DFT results

formula & space group & functional & formation energy [eV/atom] & experiment \\
\hline
Pt2SbSe2 & P63/mmc, no. 194 & r2SCAN & -0.3 & - \\
Na2C2 & C2/m & r2SCAN & 0.2 & Na2C2 (I41/acd): formation enthalpy 17.18 kJ/mol (298 K) \\
ZnSiTe3 & C2/m, no. 12 & r2SCAN+rVV10 & -0.2 & - \\
Zr2Br3Cl & P21/m, no. 11 & r2SCAN+rVV10 & -1.6 & - \\
P2O2F4 & Cm & r2SCAN+D4 & -2.4 & - \\
CsLiAu2 & Pmmn, no. 59 & r2SCAN & -0.2 & - \\
TaBe3 & R-3m, no. 166 & PBE & -0.2 & - \\
Cs2PdF6 & Fm-3m, no. 225 & r2SCAN+rVV10 & -2.4 & - \\
lithium disilicate & C2/c, no. 15 & r2SCAN & -2.8 & Li2Si2O5 (phase not stated): formation enthalpy -586.8 kcal/mol (single crystal, 298 K) \\
Li2VCl4 & Imma, no. 74 & r2SCAN & -1.9 & - \\
arsenic trisulfide & P63cm, no. 185 & r2SCAN+rVV10 & -0.1 & As2S3 (orpiment, P21/c): formation enthalpy -91.6 kJ/mol (298.15 K) \\
RbCa(OH)3 & P1, no. 1 & r2SCAN+rVV10 & -1.8 & - \\